DFT results

We ran rev-vdW-DF2 on the reaction Rh(Cp)* → Rh* + (Cp)* on Rh(211) (remark: this method missed its lab check) and found that its forward barrier E<sub>a</sub>,fwd, referenced to the adsorbed reactant is 0.44 eV.

We ran LDA on wurtzite ZnO:In with 4.17% cation-site substitution and 2.08% of cation sites vacant for charge compensation (stress-free, one quasi-random Zn45In2O48 cell, single domain) (remark: not checked against measurements; the gap is narrow, which makes responses unsure) and found that its elastic stiffness C<sub>11</sub> is 200 GPa, its elastic stiffness C<sub>12</sub> is 124 GPa, its elastic stiffness C<sub>13</sub> is 104 GPa, its elastic stiffness C<sub>33</sub> is 175 GPa and its elastic stiffness C<sub>44</sub> is 36 GPa.